| formula | space group | case | method | remark | result |
|---|---|---|---|---|---|
| BaTi₂O₄ | Pmmn | - | r2SCAN+U | - | heat of formation -3.17 eV/atom |
| YMnScGaO₆ | P31m | - | DFT-r2SCAN | - | energy gain of the lowest magnetic state found (collinear or noncollinear) over the trial's own order 8.8 meV per magnetic atom; stabilisation energy of non-collinear magnetic order at fixed crystal structure 9.1 meV per magnetic atom; angle between moments on the nearest non-collinearly aligned neighbours 120 degrees; E(lowest collinear) − E(noncollinear) 8.8 meV per magnetic atom; noncoplanar stabilization energy relative to the most stable coplanar or collinear spin configuration 0.0 meV per magnetic atom; stabilisation of the most favourable collinear or non-collinear magnetic structure with respect to FM 88 meV per magnetic atom |
| Ni6Pd8In | P-3 | - | DFT-r2SCAN | - | heat of formation -0.10 eV/atom |
| BaVO₃ | I4/mmm | - | r2SCANh | - | heat of formation -2.99 eV/atom |
| NbVO₄F₂ | P1 | - | r2SCAN+rVV10 | - | heat of formation -2.89 eV/atom |
| Gd₂Cr₃S₁₂ | P-1 | - | DFT-r2SCAN | - | volume 20.9 Å³ per atom |
| HgBe₃O₄ | I-42m | - | r2SCAN+rVV10 | - | net magnetic moment μ 0.00 Bohr magnetons per atom |
| Hf₃O₅ | P6₃/mmc | - | DFT-r2SCAN | - | net magnetic moment μ 0.00 Bohr magnetons per atom |
| Cu₃Cr₂F₁₇ | P2/c | - | r2SCAN+U+rVV10 | - | net magnetic moment μ 0.00 Bohr magnetons per atom |
| Ti₂VTeSe₄ | P6₃/mmc | - | r2SCAN+rVV10 | - | volume 21.7 Å³ per atom |
| ZnV₃O₄(2 0 1) surface | Pm-3m | - | DFT-r2SCAN | - | specific surface energy 1.54 J m-2 |
| Ca3LaNiTi2N6 | I4mm | - | DFT-r2SCAN | - | bulk elastic modulus 124 GPa |
| NbCoB | Pnma | - | DFT-r2SCAN | - | D_calc 8.30 g/cm^3; energy above the lowest-energy combination of other phases 47 meV per atom; cohesive energy 6.30 eV/atom; DOS at EF 0.67 per eV per atom |
| Ga₇Ge₂ | C2/m | - | DFT-r2SCAN | - | net magnetic moment μ 0.00 Bohr magnetons per atom |
| CaZnSn₂ | P4/nmm | - | DFT-r2SCAN | - | volume 24.4 Å³ per atom |
| NiIrCl₅ | C2/c | - | r2SCAN+U+rVV10 | the magnetic order is undecided | net magnetic moment μ 0.29 Bohr magnetons per atom |
| Sr₄Ga₆O₉Cl₈ | R-3 | - | r2SCANh | - | computed electronic band gap 3.96 eV |
| ScMoO₃ | P-1 | - | DFT-r2SCAN | - | shear modulus of elasticity 75 GPa; elastic modulus (E) 199 GPa |
| Cu₂CoGeS₄ | I-42m | - | HSEsol | - | largest atomic magnetic moment 2.46 μB; μ_0M_s 0.00 T; energy by which FM order is favored over the best competing order -11 meV per magnetic atom |
| PtSc₂ZrO₆ | C2/m | - | DFT-r2SCAN | - | volume 12.1 Å³ per atom |
| LiYTeS | R3m | - | r2SCAN+rVV10 | - | net magnetic moment μ 0.00 Bohr magnetons per atom |
| Dy₂MgS₄ | C2/m | - | DFT-r2SCAN | - | volume 21.7 Å³ per atom |
| LiFeGa₄O₈ | P2/m | - | r2SCAN+U | - | volume 10.2 Å³ per atom |
| MnSi₂B₂O₈ | Pnma | double counting: following, bands: pbesol, kelvin: 600 | PBEsol+DMFT at 600 K | - | share of the density of states projected onto magnetic ions at the poorer gap edge in dynamical mean-field theory (0 if there is no gap or a wide band sets it) 62 % |